{"compound": "a free-standing (100) film of 6 cation layers cut from polar orthorhombic (Pca21) HfO2", "system": "polar axis c, 1×2 cell, bare, doped with 2 Y for Hf and 1 O vacancy per 51 Å² cell, dopants in the second cation layer", "method": "LDA on r2SCAN+rVV10 geometries", "remark": "not checked against measurements", "energy to dissolve bixbyite Y2O3 in the host and precipitate monoclinic HfO2 [eV per Y]": 0.342, "ΔE_vac(doped) − ΔE_vac(undoped) with ΔE_vac taken as dopant-side face minus far face [eV]": -0.48}